DFT results

We ran HSE06 on r²SCAN geometries on an In atom (bonded to 6 O; 3.62 Å from the defect) at interstitial H (charge -1; as a hydroxyl; nearest metals Zn at 2.5 Å, Zn at 2.6 Å, Zn at 2.6 Å, Zn at 2.6 Å and In at 2.7 Å) in amorphous oxide with a metal composition of In:Ga:Zn = 1:1:2 (remark: such values missed their lab check, which had only other elements; a learned potential made the glass; it may ionize in a larger cell; metals trap two of the electrons, and in HSE06 such forms are almost never as stable as charge +1; includes a lasting rearrangement of the glass) and found that its quadrupole coupling C_Q of ¹¹⁵In is 133 MHz. When an In atom (bonded to 6 O at 2.10 to 2.44 Å) in amorphous oxide with a metal composition of In:Ga:Zn = 4:1:1 (defect-free, melt-quenched sample 6) is calculated with LAK on r²SCAN geometries (remark: such values missed their lab check, which had only other elements; a learned potential made the glass), the quadrupole coupling C_Q of ¹¹⁵In is -121 MHz. When an In atom (bonded to 5 O; 3.38 Å from the defect) at interstitial H (charge +1; as a hydroxyl; nearest metals Ga at 2.4 Å, Zn at 2.5 Å, Ga at 3.2 Å, Ga at 3.3 Å and In at 3.4 Å) in InGaZnO4 (amorphous, quench rate = 270 K/ps) is calculated with r²SCAN (remark: such values missed their lab check, which had only other elements; a learned potential made the glass), the quadrupole coupling C_Q of ¹¹⁵In is -97 MHz and the field-gradient asymmetry η is 0.04. We ran r²SCAN on an In atom (bonded to 6 O; 3.71 Å from the defect) at an O vacancy (charge +2; the missing O was bonded to 4 In; nearest metals In at 2.2 Å, In at 2.6 Å, In at 2.7 Å, In at 2.8 Å and In at 3.6 Å) in am-In2O3 (remark: such values missed their lab check, which had only other elements; a learned potential made the glass; includes a lasting rearrangement of the glass) and found that its quadrupole coupling C_Q of ¹¹⁵In is 275 MHz and its field-gradient asymmetry η is 0.45. We ran r²SCAN on an In atom (bonded to 5 O; 2.95 Å from the defect) at an O vacancy holding two H (charge +2; as one H on metal and a hydroxyl; the missing O was bonded to 2 In and 1 Ga; nearest metals Ga at 1.8 Å, In at 2.3 Å, In at 2.9 Å, In at 3.7 Å and Ga at 3.7 Å) in amorphous indium-gallium oxide (1:1 In:Ga) (remark: such values missed their lab check, which had only other elements; a learned potential made the glass) and found that its quadrupole coupling C_Q of ¹¹⁵In is 383 MHz and its field-gradient asymmetry η is 0.38. We ran r²SCAN on an In atom (bonded to 4 O and 1 H; to 5 O without the defect; 1.88 Å from the defect) at interstitial H (charge -1; as H on metal; nearest metals Ga at 1.7 Å, In at 1.9 Å, Ga at 2.8 Å, Ga at 3.0 Å and Ga at 3.0 Å) in amorphous In-Ga-Zn oxide (In:Ga:Zn = 2:3:1) (remark: such values missed their lab check, which had only other elements; a learned potential made the glass; usually not the lowest form at this charge) and found that its quadrupole coupling C_Q of ¹¹⁵In is 239 MHz and its field-gradient asymmetry η is 0.25. We ran r²SCAN with semicore states on an In atom (bonded to 6 O at 2.13 to 2.33 Å) in amorphous In-Zn oxide (In:Zn = 1:5) (defect-free, quenched sample 6) (remark: such values missed their lab check, which had only other elements; a learned potential made the glass) and found that its quadrupole coupling C_Q of ¹¹⁵In is -165 MHz. When an In atom (neighbours O at 2.05, 2.09, 2.18, 2.29 and 2.34 Å; nearest metal In at 3.20 Å; 2.47 Å from the defect) at an O vacancy (charge +2; the missing O was bonded to 4 In and 1 Zn; nearest metals In at 2.3 Å, In at 2.3 Å, Zn at 2.4 Å, In at 2.4 Å and In at 2.5 Å) in amorphous In-Zn oxide (In:Zn = 2:1) is calculated with r²SCAN (remark: such values missed their lab check, which had only other elements; a learned potential made the glass), the quadrupole coupling C_Q of ¹¹⁵In is -295 MHz and the field-gradient asymmetry η is 0.66. We ran r²SCAN on an In atom (bonded to 5 O; to 6 O without the defect; 2.36 Å from the defect) at an O vacancy (charge +2; the missing O was bonded to 2 In and 2 Zn; nearest metals In at 2.4 Å, In at 2.4 Å, Zn at 2.5 Å, Zn at 2.5 Å and Zn at 2.8 Å) in amorphous indium-zinc oxide (1:2 In:Zn) (remark: such values missed their lab check, which had only other elements; a learned potential made the glass; includes a lasting rearrangement of the glass) and found that its quadrupole coupling C_Q of ¹¹⁵In is -221 MHz and its field-gradient asymmetry η is 0.46. When an In atom (bonded to 5 O; 2.81 Å from the defect) at an O vacancy holding two H (charge 0; as two H on metals; the missing O was bonded to 3 In and 1 Zn; nearest metals Zn at 2.3 Å, In at 2.3 Å, In at 2.4 Å, In at 2.5 Å and In at 3.0 Å) in amorphous oxide with a metal composition of In:Ga:Zn = 1:3:6 is calculated with HSE06 on r²SCAN geometries (remark: such values missed their lab check, which had only other elements; a learned potential made the glass), the quadrupole coupling C_Q of ¹¹⁵In is -167 MHz. We ran HSE06 on r²SCAN geometries on an In atom (bonded to 5 O; to 6 O without the defect; 3.82 Å from the defect) at interstitial H (charge +1; as a hydroxyl; nearest metals Zn at 2.5 Å, In at 2.8 Å, In at 2.9 Å, In at 3.0 Å and In at 3.0 Å) in amorphous oxide with a metal composition of In:Ga:Zn = 10:1:1 (remark: such values missed their lab check, which had only other elements; a learned potential made the glass; the structure isn't a minimum in HSE06; includes a lasting rearrangement of the glass; the sign means little, as η is near 1) and found that its quadrupole coupling C_Q of ¹¹⁵In is -283 MHz. We ran HSE06 on r²SCAN geometries on an In atom (bonded to 4 O and 1 H; to 5 O without the defect; 2.00 Å from the defect) at an O vacancy holding one H (charge -1; as H on metal; the missing O was bonded to 1 In, 1 Ga and 1 Zn; nearest metals Ga at 1.6 Å, Zn at 1.7 Å, In at 2.5 Å, Zn at 3.2 Å and Ga at 3.2 Å) in amorphous oxide with a metal composition of In:Ga:Zn = 1:2:1 (remark: such values missed their lab check, which had only other elements; a learned potential made the glass; metals trap two of the electrons, and in HSE06 such forms are almost never as stable as charge +1; the sign means little, as η is near 1) and found that its quadrupole coupling C_Q of ¹¹⁵In is -201 MHz.